Computed values

the gas-phase reaction HfCpCl3 + Si(OH)2(OSiH3)2 → Hf(OSi(OH)(OSiH3)2)CpCl2 + HCl (second reactant: a molecular model of a geminal silanol; surface modeled: silica) was studied in transition-state theory with Eckart tunneling on PW6B95-D3(BJ)//ωB97X-D3(BJ) (remark: not checked against measurements; overstated, as the saddle lies below the reactants), where its log10 of the rate constant in cm³ molecule⁻¹ s⁻¹ (100 °C, high-pressure limit) equals -16.7, its log10 of the rate constant in cm³ molecule⁻¹ s⁻¹ (200 °C, high-pressure limit) equals -17.0, its log10 of the rate constant in cm³ molecule⁻¹ s⁻¹ (300 °C, high-pressure limit) equals -17.1 and its log10 of the rate constant in cm³ molecule⁻¹ s⁻¹ (400 °C, high-pressure limit) equals -17.1. Rh(CH₂CHCH₂)(CO)₂ + HCl → RhCl(CO)₂ + CH₃CHCH₂ (gas-phase protonolysis) was studied in transition-state theory with Eckart tunneling on PW6B95-D3(BJ)//ωB97X-D3(BJ) (remark: the same calculation in ωB97M-V missed its lab check on rates; a lower saddle may exist), where its log10 of the rate constant in cm³ molecule⁻¹ s⁻¹ (100 °C, high-pressure limit) equals -23.2, its log10 of the rate constant in cm³ molecule⁻¹ s⁻¹ (200 °C, high-pressure limit) equals -21.1, its log10 of the rate constant in cm³ molecule⁻¹ s⁻¹ (300 °C, high-pressure limit) equals -19.8 and its log10 of the rate constant in cm³ molecule⁻¹ s⁻¹ (400 °C, high-pressure limit) equals -18.8. the gas-phase protolysis Si(CH3)3(N(CH3)2) + HCl → SiCl(CH3)2(N(CH3)2) + CH4 was studied in transition-state theory with Eckart tunneling on PBE0-D3(BJ)//ωB97X-D3(BJ) (remark: the same calculation in ωB97M-V missed its lab check on rates), where its log10 of the rate constant in cm³ molecule⁻¹ s⁻¹ (100 °C, high-pressure limit) equals -30.3, its log10 of the rate constant in cm³ molecule⁻¹ s⁻¹ (200 °C, high-pressure limit) equals -26.9, its log10 of the rate constant in cm³ molecule⁻¹ s⁻¹ (300 °C, high-pressure limit) equals -24.6 and its log10 of the rate constant in cm³ molecule⁻¹ s⁻¹ (400 °C, high-pressure limit) equals -23.0. the vapor-phase conversion of PtCl₂(CO) into Pt(NH₂)₂Cl₂(CO) via N₂H₄ oxidative addition was studied in transition-state theory with Eckart tunneling on r2SCAN-D4//ωB97X-D3(BJ) (remark: the same calculation in ωB97M-V missed its lab check on rates; spin-contaminated; may be far slower at low pressure; the pair may be trapped as a complex), where its log10 of the rate constant in cm³ molecule⁻¹ s⁻¹ (100 °C, high-pressure limit) equals -16.9, its log10 of the rate constant in cm³ molecule⁻¹ s⁻¹ (200 °C, high-pressure limit) equals -16.4, its log10 of the rate constant in cm³ molecule⁻¹ s⁻¹ (300 °C, high-pressure limit) equals -16.0 and its log10 of the rate constant in cm³ molecule⁻¹ s⁻¹ (400 °C, high-pressure limit) equals -15.7. the gas-phase reaction CH3CH2OH + Si(NH2)(OSiH3)3 → NH3 + Si(OSiH3)3(OCH2CH3) (second reactant: a molecular model of an amino group on oxide; surface modeled: silicon oxynitride) was studied in transition-state theory with Eckart tunneling on PBE0-D3(BJ)//ωB97X-D3(BJ) (remark: not checked against measurements), where its log10 of the rate constant in cm³ molecule⁻¹ s⁻¹ (100 °C, high-pressure limit) equals -24.5, its log10 of the rate constant in cm³ molecule⁻¹ s⁻¹ (200 °C, high-pressure limit) equals -22.9, its log10 of the rate constant in cm³ molecule⁻¹ s⁻¹ (300 °C, high-pressure limit) equals -21.9 and its log10 of the rate constant in cm³ molecule⁻¹ s⁻¹ (400 °C, high-pressure limit) equals -21.1. the gas-phase protolysis Ru(C2H5)Cp(CO)2 + HCl → RuCpCl(CO)2 + C2H6 was studied in transition-state theory with Eckart tunneling on PBE0-D3(BJ)//ωB97X-D3(BJ) (remark: the same calculation in ωB97M-V missed its lab check on rates; one step's saddle wasn't found in DFT), where its log10 of the rate constant in cm³ molecule⁻¹ s⁻¹ (100 °C, high-pressure limit) equals -23.8, its log10 of the rate constant in cm³ molecule⁻¹ s⁻¹ (200 °C, high-pressure limit) equals -21.7, its log10 of the rate constant in cm³ molecule⁻¹ s⁻¹ (300 °C, high-pressure limit) equals -20.2 and its log10 of the rate constant in cm³ molecule⁻¹ s⁻¹ (400 °C, high-pressure limit) equals -19.2. the Al(CH₃)₂ + H₂ abstraction channel of the gas-phase H + AlH(CH₃)₂ reaction was studied in transition-state theory with Eckart tunneling on r2SCAN-D4//ωB97X-D3(BJ) (remark: in ωB97M-V at 300 °C it's limited by collisions, so only an upper bound; overstated, as the saddle lies below the reactants), where its log10 of the rate constant in cm³ molecule⁻¹ s⁻¹ (100 °C, high-pressure limit) equals -8.7, its log10 of the rate constant in cm³ molecule⁻¹ s⁻¹ (200 °C, high-pressure limit) equals -8.6, its log10 of the rate constant in cm³ molecule⁻¹ s⁻¹ (300 °C, high-pressure limit) equals -8.6 and its log10 of the rate constant in cm³ molecule⁻¹ s⁻¹ (400 °C, high-pressure limit) equals -8.5. the gas-phase abstraction Pt(acac)2 + H → Pt(CH3C(O)CHC(CH2)O)(acac) + H2 (acac: acetylacetonate) was studied in transition-state theory with Eckart tunneling on PW6B95-D3(BJ)//ωB97X-D3(BJ) (remark: not checked against measurements), where its log10 of the rate constant in cm³ molecule⁻¹ s⁻¹ (100 °C, high-pressure limit) equals -12.8, its log10 of the rate constant in cm³ molecule⁻¹ s⁻¹ (200 °C, high-pressure limit) equals -12.3, its log10 of the rate constant in cm³ molecule⁻¹ s⁻¹ (300 °C, high-pressure limit) equals -11.9 and its log10 of the rate constant in cm³ molecule⁻¹ s⁻¹ (400 °C, high-pressure limit) equals -11.6.